Computed values

We ran r2SCAN on V2Ga3 (space group P4/m) and found that its electric field gradient V_zz at V is -1.01 ×10²¹ V/m², its EFG asymmetry parameter η at the V site is 0.01, its magnitude of e²qQ/h at the V site is 1.27 MHz and its highest-frequency V NQR line is 0.272 MHz.
We ran r2SCAN on Pt2Cu2Ge (space group R-3m) and found that its electric field gradient V_zz at Cu is 3.98 ×10²¹ V/m², its EFG asymmetry parameter η at the Cu site is 0.00, its magnitude of e²qQ/h at the Cu site is 21.2 MHz, its highest-frequency Cu NQR line is 10.6 MHz, its electric field gradient V_zz at Ge is 7.33 ×10²¹ V/m² and its EFG asymmetry parameter η at the Ge site is 0.00.
When ordered La2Br2.5Cl0.5 (space group C2/m, no. 12) is calculated with r2SCAN+rVV10, the width of the energy range where the principal components of Re ε differ in sign is 0.15 eV and the ⟨ε_2^inter⟩ (800–2500 nm) is 18.
We ran HSE06 on AgRb2CsF5 (space group Immm, no. 71) and found that its calculated band-gap energy is 1.02 eV.
We ran r2SCAN on Zn9Au2Y3 (space group Immm, no. 71) and found that its Re(ε) at 633 nm is -10 and its ε_2 at 633 nm is 20.
We ran r2SCAN+rVV10 on C16H10Cl4O6Zn (space group P-1, no. 2) and found that its elastic stiffness constant C11 is 23.4 GPa, its elastic stiffness constant C12 is 9.5 GPa, its elastic stiffness constant C13 is 14.5 GPa, its elastic stiffness constant C22 is 28.4 GPa, its elastic stiffness constant C23 is 9.6 GPa and its elastic stiffness constant C33 is 24.9 GPa.
When VOF3 (space group Pm, no. 6) is calculated with HSE06, the calculated band-gap energy is 4.73 eV.
We ran r2SCAN on LaAg2SnGe (space group I4mm) and found that its width of the energy range where the principal components of Re ε differ in sign is 0.04 eV and its ⟨ε_2^inter⟩ (800–2500 nm) is 30.